Computed values

GeSi<sub>7</sub> [P-4m2], +4.5% biaxial strain in the (001) plane, other dimensions held by PBEsol0 → calculated direct gap E<sub>g</sub>,dir 1.604 eV
SnBr4 [I-42m] by M06-SX → calculated direct gap E<sub>g</sub>,dir 4.404 eV
Ga<sub>3</sub>AlN<sub>3</sub>Sb [Cm], -1.2% biaxial strain in the (001) plane by DFT-r2SCAN (remark: without LO-TO splitting) → ω<sub>max</sub>(Γ) 606 cm^-1
Mg<sub>2</sub>ScPt<sub>3</sub> [P4/mmm] by HSE12 → V/N 16 Å³/atom